Relaxed structures from a DFT study of As on Ge's site at the perfect screw dislocation in Ge (Fd-3m)

They can include metastable forms and reference structures, such as a clean host or a free molecule. Learned potentials proposed many of the starting structures, and made any amorphous part.

The defect in the dipole's cell (AsGe575, net moment 1 μB), relaxed in r2SCAN:
576
Lattice="21.2816 -19.7002 2.0054 20.7081 19.7002 -2.014 0 0 16.0607" pbc="T T T"
Ge 30.173 10.25 -1.009
Ge 27.84 9.476 -0.778
Ge 13.867 6.906 -0.658
Ge 13.871 9.365 -0.724
Ge 25.522 6.195 -0.564
Ge 16.188 10.209 -0.583
Ge 23.176 10.286 -0.569
Ge 25.488 13.589 -0.61
Ge 18.554 6.139 -0.487
Ge 20.868 6.984 -0.479
Ge 20.858 9.443 -0.524
Ge 16.186 12.67 -0.549
Ge 23.168 12.747 -0.517
Ge 18.501 13.509 -0.473
Ge 18.587 3.681 -0.341
Ge 18.475 15.968 -0.336
Ge 20.781 16.823 -0.314
Ge 20.716 19.278 -0.057
Ge 16.449 0.379 -0.031
Ge 40.808 0.404 0.003
Ge 14.191 -0.475 0.05
Ge 5.84 0.472 0.084
As 30.158 0.598 0.229
Ge 25.77 -3.641 0.416
Ge 14.116 -2.939 0.374
Ge 5.715 2.921 0.373
Ge 36.067 3.622 0.391
Ge 33.749 2.755 0.511
Ge 28.102 -2.801 0.567
Ge 8.048 3.671 0.629
Ge 11.827 -6.297 0.745
Ge 11.837 -3.877 0.667
Ge 8.046 6.151 0.733
Ge 30.46 -6.962 0.877
Ge 31.351 6.962 0.87
Ge 31.358 9.425 0.945
Ge 30.462 -9.432 0.955
Ge 10.36 9.423 1.012
Ge 9.473 -6.989 1.08
Ge 10.361 6.955 1.092
Ge 32.77 -6.146 1.228
Ge 29.004 6.25 1.2
Ge 12.695 10.2 1.234
Ge 32.759 -3.658 1.335
Ge 28.995 3.82 1.272
Ge 26.677 10.288 1.28
Ge 26.675 12.756 1.344
Ge 7.065 -2.776 1.436
Ge 12.754 2.799 1.405
Ge 15.051 6.107 1.398
Ge 17.362 9.403 1.441
Ge 24.35 9.471 1.42
Ge 15.011 13.488 1.446
Ge 22.041 6.168 1.537
Ge 17.371 6.944 1.492
Ge 24.357 7.011 1.455
Ge 19.679 10.244 1.483
Ge 19.669 12.703 1.528
Ge 21.983 13.546 1.516
Ge 4.751 -3.642 1.56
Ge 35.1 -2.932 1.587
Ge 26.708 2.917 1.589
Ge 15.072 3.645 1.551
Ge 10.756 -0.568 1.674
Ge 19.762 2.857 1.702
Ge 22.068 3.709 1.677
Ge 21.95 16.004 1.66
Ge 34.953 -0.486 1.876
Ge 26.683 0.458 1.944
Ge 17.542 -0.454 2.038
Ge 24.41 -0.395 1.995
Ge 2.291 0.439 1.986
Ge 12.972 0.37 1.965
Ge 19.843 0.403 1.985
Ge 37.282 0.374 1.983
Ge 6.976 -0.341 2.114
Ge 20.039 -16.84 2.272
Ge 22.345 -15.984 2.295
Ge 22.242 -3.697 2.306
Ge 17.596 -2.911 2.279
Ge 37.249 2.822 2.349
Ge 22.321 -13.525 2.432
Ge 19.956 -7 2.439
Ge 15.288 -3.757 2.383
Ge 24.549 -2.842 2.355
Ge 4.544 3.741 2.386
Ge 17.655 -12.767 2.473
Ge 24.636 -12.684 2.51
Ge 17.647 -10.305 2.526
Ge 24.635 -10.222 2.546
Ge 19.966 -9.461 2.483
Ge 15.301 -6.214 2.522
Ge 22.271 -6.155 2.452
Ge 15.333 -13.609 2.563
Ge 26.957 -6.916 2.626
Ge 10.626 -2.894 2.613
Ge 12.985 -9.501 2.731
Ge 26.952 -9.376 2.687
Ge 12.988 -7.05 2.738
Ge 29.317 -3.637 2.716
Ge 32.541 3.623 2.655
Ge 29.294 -6.115 2.823
Ge 9.201 3.007 2.763
Ge 32.54 6.096 2.797
Ge 9.105 0.597 3.047
Ge 30.176 10.26 3.012
Ge 30.048 0.541 3.122
Ge 33.977 -7.044 3.232
Ge 8.3 -6.132 3.16
Ge 30.193 2.967 3.205
Ge 11.549 6.115 3.171
Ge 8.316 -3.657 3.281
Ge 11.553 3.644 3.315
Ge 27.848 7.006 3.272
Ge 13.865 9.399 3.295
Ge 27.847 9.469 3.262
Ge 31.622 -2.868 3.386
Ge 13.873 6.933 3.362
Ge 16.19 10.216 3.432
Ge 23.172 10.278 3.443
Ge 25.484 13.577 3.391
Ge 18.546 6.131 3.524
Ge 25.523 6.198 3.459
Ge 20.862 6.977 3.532
Ge 20.854 9.436 3.488
Ge 16.181 12.675 3.464
Ge 23.165 12.738 3.494
Ge 18.496 13.517 3.543
Ge 36.277 -3.753 3.591
Ge 3.546 -2.838 3.628
Ge 16.264 2.818 3.618
Ge 25.539 3.741 3.592
Ge 38.586 -2.911 3.693
Ge 23.235 2.892 3.708
Ge 18.576 3.671 3.669
Ge 18.471 15.977 3.68
Ge 20.777 16.827 3.704
Ge 38.527 -0.453 3.931
Ge 3.381 -0.393 3.982
Ge 21.011 -0.422 4.02
Ge 27.926 -0.352 3.966
Ge 16.31 0.371 3.99
Ge 23.297 0.437 3.988
Ge 33.945 0.364 4.027
Ge 40.831 0.402 3.985
Ge 20.696 19.281 3.982
Ge 13.991 -0.491 4.1
Ge 5.639 0.458 4.064
Ge 23.521 -16.808 4.274
Ge 18.857 -16.03 4.314
Ge 18.765 -3.732 4.304
Ge 21.071 -2.877 4.281
Ge 21.147 -12.723 4.45
Ge 18.789 -6.191 4.44
Ge 25.737 -3.651 4.433
Ge 14.113 -2.94 4.388
Ge 31.742 -0.574 4.419
Ge 5.713 2.922 4.389
Ge 36.064 3.642 4.424
Ge 18.83 -13.57 4.458
Ge 25.807 -13.502 4.52
Ge 21.139 -10.263 4.494
Ge 16.477 -9.493 4.55
Ge 23.457 -9.421 4.537
Ge 16.475 -7.032 4.517
Ge 23.449 -6.959 4.487
Ge 14.161 -12.795 4.621
Ge 25.767 -6.115 4.587
Ge 11.78 -3.69 4.643
Ge 28.047 -2.789 4.566
Ge 33.747 2.794 4.569
Ge 28.129 -12.686 4.696
Ge 14.162 -10.338 4.689
Ge 28.129 -10.229 4.711
Ge 11.781 -6.17 4.746
Ge 7.992 3.859 4.685
Ge 8.001 6.279 4.764
Ge 30.468 -6.985 4.897
Ge 31.354 6.943 4.875
Ge 30.458 -9.446 4.968
Ge 10.365 9.428 5.029
Ge 31.356 9.411 4.955
Ge 9.467 -6.972 5.106
Ge 10.356 6.967 5.101
Ge 32.824 -6.3 5.233
Ge 29.037 6.145 5.237
Ge 32.834 -3.881 5.313
Ge 29.037 3.665 5.331
Ge 12.697 10.203 5.281
Ge 26.66 10.309 5.29
Ge 7.075 -2.817 5.418
Ge 15.049 6.092 5.411
Ge 24.343 9.472 5.436
Ge 26.659 12.767 5.36
Ge 12.764 2.76 5.452
Ge 17.369 6.937 5.508
Ge 24.347 7.012 5.47
Ge 17.362 9.4 5.454
Ge 19.681 10.243 5.496
Ge 19.673 12.704 5.538
Ge 15.018 13.483 5.471
Ge 21.99 13.55 5.527
Ge 4.756 -3.662 5.561
Ge 35.111 -2.939 5.606
Ge 26.703 2.915 5.608
Ge 15.08 3.624 5.57
Ge 22.032 6.172 5.55
Ge 9.073 0.55 5.689
Ge 19.752 2.858 5.714
Ge 22.057 3.713 5.688
Ge 21.961 16.011 5.671
Ge 35.186 -0.475 5.929
Ge 17.538 -0.457 6.002
Ge 6.857 -0.389 5.978
Ge 24.47 -0.394 6.03
Ge 19.822 0.403 5.971
Ge 37.444 0.375 6.007
Ge 26.768 0.468 5.952
Ge 12.855 0.325 6.129
Ge 2.289 0.437 6.051
Ge 20.044 -16.845 6.28
Ge 22.35 -15.995 6.305
Ge 22.24 -3.693 6.328
Ge 17.587 -2.912 6.285
Ge 22.326 -13.535 6.445
Ge 15.283 -3.762 6.401
Ge 24.549 -2.841 6.382
Ge 37.278 2.819 6.356
Ge 4.541 3.739 6.399
Ge 17.656 -12.758 6.492
Ge 24.641 -12.693 6.525
Ge 17.649 -10.298 6.544
Ge 19.967 -9.456 6.502
Ge 19.957 -6.997 6.46
Ge 15.3 -6.22 6.528
Ge 22.272 -6.152 6.47
Ge 15.338 -13.598 6.592
Ge 24.631 -10.234 6.56
Ge 26.948 -6.955 6.633
Ge 9.202 2.874 6.631
Ge 12.978 -9.5 6.715
Ge 26.957 -9.42 6.696
Ge 12.979 -7.039 6.702
Ge 29.27 -3.671 6.692
Ge 32.507 3.631 6.701
Ge 29.273 -6.14 6.83
Ge 10.628 -3.022 6.776
Ge 32.524 6.107 6.822
Ge 31.756 -0.641 7.022
Ge 30.172 10.25 7.02
Ge 10.726 -0.613 7.061
Ge 8.279 -6.129 7.184
Ge 31.627 -3.052 7.247
Ge 11.529 6.109 7.179
Ge 27.83 7.031 7.242
Ge 33.982 -7.043 7.3
Ge 8.277 -3.659 7.329
Ge 11.513 3.635 7.299
Ge 13.873 9.361 7.309
Ge 27.837 9.481 7.25
Ge 30.195 2.864 7.355
Ge 13.868 6.903 7.373
Ge 16.19 10.205 7.448
Ge 25.487 13.591 7.417
Ge 18.553 6.139 7.542
Ge 25.518 6.198 7.468
Ge 20.856 9.444 7.506
Ge 23.174 10.288 7.46
Ge 16.189 12.665 7.481
Ge 23.166 12.749 7.513
Ge 36.285 -3.761 7.604
Ge 3.566 -2.84 7.633
Ge 16.28 2.826 7.645
Ge 25.529 3.741 7.608
Ge 20.867 6.984 7.551
Ge 18.503 13.508 7.558
Ge 38.588 -2.912 7.719
Ge 23.222 2.893 7.716
Ge 18.585 3.681 7.689
Ge 18.48 15.966 7.695
Ge 20.785 16.822 7.716
Ge 33.876 0.318 7.904
Ge 38.543 -0.458 7.998
Ge 3.52 -0.392 8.004
Ge 20.963 -0.423 8.023
Ge 27.843 -0.394 8.045
Ge 16.451 0.38 7.999
Ge 23.255 0.437 7.977
Ge 40.821 0.405 8.029
Ge 20.721 19.278 7.973
Ge 14.192 -0.474 8.08
Ge 5.838 0.471 8.113
Ge 23.515 -16.806 8.299
Ge 18.873 -16.022 8.325
Ge 18.753 -3.728 8.317
Ge 21.057 -2.877 8.295
Ge 30.064 0.543 8.314
Ge 25.745 -3.667 8.447
Ge 14.117 -2.939 8.404
Ge 5.715 2.92 8.403
Ge 36.075 3.624 8.425
Ge 18.84 -13.565 8.47
Ge 25.809 -13.503 8.545
Ge 21.154 -12.721 8.461
Ge 21.142 -10.263 8.507
Ge 16.464 -7.032 8.534
Ge 23.449 -6.963 8.502
Ge 18.779 -6.188 8.455
Ge 33.762 2.756 8.547
Ge 14.148 -12.778 8.64
Ge 16.472 -9.492 8.567
Ge 23.459 -9.422 8.551
Ge 25.769 -6.129 8.597
Ge 28.062 -2.823 8.595
Ge 14.145 -10.31 8.702
Ge 11.837 -3.877 8.697
Ge 8.047 3.67 8.66
Ge 28.123 -12.667 8.763
Ge 28.126 -10.214 8.758
Ge 11.827 -6.297 8.774
Ge 8.046 6.149 8.764
Ge 30.465 -6.977 8.906
Ge 31.35 6.97 8.898
Ge 30.463 -9.443 8.985
Ge 10.361 9.418 9.044
Ge 31.359 9.431 8.975
Ge 9.473 -6.989 9.11
Ge 10.361 6.951 9.124
Ge 28.996 6.278 9.232
Ge 32.788 -6.194 9.26
Ge 28.984 3.856 9.296
Ge 12.698 10.189 9.273
Ge 26.673 10.297 9.306
Ge 32.791 -3.726 9.357
Ge 12.754 2.799 9.437
Ge 15.051 6.107 9.431
Ge 26.673 12.763 9.372
Ge 7.065 -2.776 9.466
Ge 17.371 6.943 9.524
Ge 24.352 7.017 9.485
Ge 17.362 9.402 9.473
Ge 24.348 9.476 9.45
Ge 19.679 10.244 9.514
Ge 15.016 13.48 9.478
Ge 21.983 13.547 9.547
Ge 4.75 -3.641 9.589
Ge 35.115 -2.944 9.617
Ge 26.706 2.921 9.614
Ge 15.072 3.646 9.583
Ge 22.038 6.171 9.567
Ge 19.669 12.703 9.56
Ge 10.756 -0.568 9.703
Ge 19.757 2.858 9.734
Ge 22.062 3.711 9.708
Ge 21.951 16.004 9.693
Ge 35.027 -0.493 9.909
Ge 24.374 -0.397 10.032
Ge 2.294 0.439 10.017
Ge 12.973 0.37 9.995
Ge 19.834 0.405 10.025
Ge 37.332 0.373 10.014
Ge 26.632 0.459 9.956
Ge 17.536 -0.453 10.074
Ge 6.974 -0.341 10.144
Ge 20.043 -16.84 10.3
Ge 22.348 -15.984 10.325
Ge 22.234 -3.699 10.338
Ge 17.594 -2.911 10.312
Ge 15.287 -3.756 10.415
Ge 24.539 -2.844 10.384
Ge 37.264 2.822 10.378
Ge 4.545 3.741 10.417
Ge 22.321 -13.526 10.462
Ge 17.658 -12.765 10.504
Ge 24.636 -12.685 10.541
Ge 19.966 -9.461 10.514
Ge 19.954 -7.001 10.47
Ge 22.268 -6.157 10.482
Ge 15.337 -13.608 10.594
Ge 17.648 -10.304 10.556
Ge 24.634 -10.225 10.576
Ge 15.301 -6.213 10.553
Ge 10.626 -2.893 10.643
Ge 26.95 -9.382 10.718
Ge 26.955 -6.924 10.653
Ge 29.309 -3.657 10.723
Ge 32.551 3.645 10.677
Ge 12.985 -9.498 10.762
Ge 12.988 -7.047 10.769
Ge 29.293 -6.129 10.847
Ge 9.201 3.007 10.794
Ge 32.546 6.113 10.825
Ge 30.093 0.6 10.93
Ge 30.175 10.267 11.041
Ge 9.104 0.596 11.077
Ge 8.299 -6.13 11.189
Ge 30.199 3.008 11.211
Ge 11.549 6.115 11.203
Ge 33.985 -7.059 11.274
Ge 8.316 -3.655 11.311
Ge 11.553 3.643 11.347
Ge 27.837 7.033 11.296
Ge 13.865 9.398 11.334
Ge 27.841 9.489 11.29
Ge 31.63 -2.915 11.36
Ge 13.873 6.932 11.398
Ge 25.484 13.577 11.423
Ge 25.52 6.205 11.487
Ge 20.854 9.437 11.52
Ge 16.19 10.214 11.465
Ge 23.171 10.279 11.475
Ge 16.182 12.673 11.5
Ge 23.165 12.739 11.526
Ge 36.286 -3.763 11.621
Ge 25.534 3.748 11.613
Ge 18.545 6.132 11.557
Ge 20.861 6.978 11.564
Ge 18.496 13.516 11.576
Ge 38.592 -2.913 11.725
Ge 3.546 -2.838 11.66
Ge 16.263 2.818 11.651
Ge 23.232 2.895 11.736
Ge 18.575 3.672 11.702
Ge 18.47 15.976 11.716
Ge 20.776 16.826 11.738
Ge 27.979 -0.339 11.9
Ge 38.547 -0.455 11.971
Ge 3.38 -0.394 12.014
Ge 16.307 0.372 12.025
Ge 23.295 0.442 12.03
Ge 33.99 0.371 12.019
Ge 40.844 0.402 12.022
Ge 20.697 19.28 12.021
Ge 13.989 -0.49 12.132
Ge 21.01 -0.42 12.059
Ge 5.638 0.459 12.096
Ge 31.774 -0.583 12.229
Ge 23.523 -16.808 12.305
Ge 18.867 -16.027 12.344
Ge 18.766 -3.731 12.336
Ge 21.072 -2.875 12.314
Ge 14.113 -2.938 12.419
Ge 5.713 2.922 12.421
Ge 36.075 3.645 12.449
Ge 18.835 -13.567 12.489
Ge 21.152 -12.72 12.481
Ge 21.142 -10.259 12.524
Ge 16.476 -7.029 12.548
Ge 23.454 -6.953 12.516
Ge 18.791 -6.189 12.472
Ge 25.746 -3.639 12.455
Ge 25.808 -13.502 12.551
Ge 14.167 -12.786 12.65
Ge 16.481 -9.488 12.58
Ge 23.461 -9.416 12.568
Ge 25.774 -6.107 12.613
Ge 28.063 -2.776 12.572
Ge 33.758 2.797 12.581
Ge 28.129 -12.686 12.727
Ge 14.165 -10.331 12.719
Ge 28.13 -10.228 12.742
Ge 11.78 -3.688 12.673
Ge 7.992 3.86 12.716
Ge 11.782 -6.167 12.776
Ge 8.002 6.28 12.795
Ge 30.467 -6.984 12.925
Ge 31.358 6.956 12.902
Ge 30.459 -9.445 12.998
Ge 31.357 9.421 12.985
Ge 9.467 -6.968 13.136
Ge 10.356 6.971 13.132
Ge 10.364 9.433 13.06
Ge 32.819 -6.288 13.261
Ge 32.826 -3.864 13.336
Ge 29.027 3.707 13.311
Ge 29.035 6.177 13.25
Ge 12.691 10.218 13.315
Ge 26.66 10.312 13.325
Ge 7.075 -2.817 13.449
Ge 15.05 6.091 13.444
Ge 26.659 12.768 13.394
Ge 12.764 2.76 13.484
Ge 17.369 6.937 13.541
Ge 24.348 7.013 13.502
Ge 17.363 9.4 13.487
Ge 24.344 9.472 13.467
Ge 19.682 10.243 13.528
Ge 15.013 13.488 13.502
Ge 4.757 -3.662 13.593
Ge 35.111 -2.942 13.627
Ge 26.709 2.932 13.622
Ge 15.08 3.624 13.603
Ge 22.033 6.172 13.581
Ge 19.674 12.704 13.571
Ge 21.99 13.55 13.559
Ge 9.073 0.55 13.719
Ge 19.754 2.859 13.745
Ge 22.059 3.714 13.72
Ge 21.961 16.01 13.704
Ge 35.182 -0.48 13.95
Ge 26.854 0.486 13.929
Ge 17.539 -0.456 14.036
Ge 6.857 -0.388 14.009
Ge 24.529 -0.382 14.045
Ge 19.824 0.404 14.007
Ge 37.441 0.375 14.035
Ge 2.29 0.436 14.087
Ge 12.853 0.325 14.161
Ge 20.049 -16.844 14.312
Ge 22.354 -15.993 14.337
Ge 17.588 -2.911 14.317
Ge 15.284 -3.76 14.432
Ge 22.254 -3.684 14.357
Ge 24.568 -2.829 14.409
Ge 37.278 2.819 14.386
Ge 4.542 3.741 14.43
Ge 22.328 -13.533 14.476
Ge 17.66 -12.754 14.522
Ge 19.971 -9.451 14.532
Ge 19.963 -6.992 14.49
Ge 22.281 -6.145 14.5
Ge 15.342 -13.594 14.62
Ge 24.643 -12.69 14.556
Ge 17.653 -10.294 14.574
Ge 24.634 -10.23 14.59
Ge 15.302 -6.218 14.559
Ge 12.98 -9.495 14.744
Ge 26.96 -9.414 14.726
Ge 12.98 -7.035 14.732
Ge 26.952 -6.947 14.661
Ge 29.271 -3.659 14.705
Ge 9.202 2.874 14.661
Ge 32.518 3.633 14.712
Ge 10.628 -3.022 14.807
Ge 31.717 -0.585 14.833
Ge 32.522 6.111 14.848
Ge 29.275 -6.13 14.855
Ge 10.725 -0.612 15.094
Ge 8.279 -6.128 15.215
Ge 31.61 -2.989 15.248
Ge 11.529 6.11 15.209
Ge 33.971 -7.022 15.335
Ge 30.185 2.906 15.319
Ge 11.512 3.636 15.33
Ge 27.837 7.024 15.276
Ge 8.277 -3.658 15.36
Ge 36.274 -3.755 15.636
Ge 25.539 3.737 15.636
Ge 3.567 -2.841 15.666
Ge 16.282 2.825 15.676
Ge 23.231 2.893 15.744
Ge 38.579 -2.909 15.751
Ge 33.826 0.324 15.886
Ge 38.523 -0.456 16.036
Ge 3.522 -0.392 16.037
Ge 20.989 -0.421 16.047
Ge 23.294 0.437 15.997
Ge 27.906 -0.36 16.062
Ge 23.516 -16.806 16.332
Ge 18.759 -3.726 16.347
Ge 21.066 -2.875 16.324
Ge 18.874 -16.021 16.356
Ge 18.842 -13.563 16.501
Ge 21.156 -12.718 16.491
Ge 21.147 -10.258 16.537
Ge 23.46 -6.951 16.532
Ge 18.782 -6.186 16.485
Ge 25.811 -13.501 16.576
Ge 16.473 -9.49 16.597
Ge 23.465 -9.413 16.581
Ge 16.467 -7.03 16.564
Ge 25.784 -6.11 16.627
Ge 14.148 -12.777 16.667
Ge 14.146 -10.308 16.731
Ge 28.124 -12.663 16.794
Ge 28.127 -10.209 16.788
